Simulation summary

MACE-MPA-0 (machine-learned potential) run on monoclinic BrClCs2O6 in Cm finished: shear modulus (Hill average) = 6.03 GPa, Young's modulus (Hill average) = 15.45 GPa
PBE0 run on monoclinic BrCdS2Sb in C2/m, neutral antimony vacancy, supercell size: 30 atoms (remark: doubtful) finished: net spin moment of the cell = 0.500 μB, largest spin moment on one atom = 0.098 μB
r2SCAN+rVV10 run on cubic ordered Si0.75Ge0.25C in P-43m, lithium replacing germanium, 1 in every 4 substituted finished: net spin moment of the cell = 3 μB, largest spin moment on one atom = 0.310 μB
GLLB-SC run on (11-20)-oriented trigonal Cd2HgS2Se surface in P3m1, 4.2 Å thick layer finished: calculated band gap = 3.1 eV
DFT (PBEsol) run on tetragonal Mo2N2SbTa in P4mm (remark: without LO-TO splitting) finished: highest zone-center phonon = 552 cm-1
DFT (PBE) run on V2RuCoSi2 in Pmn21, (100) surface, 5.5 Å film finished: work function = 4.7 eV
DFT (PBE) run on monoclinic Pb5Se6Sn in P2/m finished: lattice constant a = 7.584 Å, lattice constant b = 4.378 Å, lattice constant c = 10.73 Å
DFT (PBE) run on (10-10)-oriented α-Co surface, 10.8 Å thick layer finished: mean distance to the nearest neighbour = 2.449 Å, distance between the film's outermost nuclei = 9.204 Å, shortest distance between two atoms = 2.426 Å
HSE06@PBE run on (110)-oriented cubic BeTe surface in F-43m, 9.9 Å thick layer finished: calculated smallest direct gap = 2.932 eV [measured: bulk BeTe (F-43m): smallest direct gap = 4.1 eV (298 K)]
DFT (r2SCAN) run on orthorhombic InN3Sc2 in Immm finished: volume = 12 Å³/atom
DFT (PBE) run on KMo3Te3 in P63/m, (0001) surface, 4.6 Å film finished: ionization potential = 4.3 eV
r2SCAN+D3(BJ) run on monoclinic S6TaY in Pm finished: formation energy = -1.2 eV/atom
PBE0@PBE run on (111)-oriented antifluorite Na2Te surface, 16.4 Å thick layer finished: calculated smallest direct gap = 3.707 eV
PBE+D3 run on orthorhombic Cd2O4Si in Pbam finished: formation energy = -1.9 eV/atom
DFT (LDA) run on (010)-oriented C54-Si2Ti surface, 4.1 Å thick layer finished: work function = 4.6 eV [measured: Si2Ti (Fddd): work function = 3.95 eV]
DFT (PBEsol) run on Ti2TaCo9 in P4/mmm finished: formation energy = -0.3 eV/atom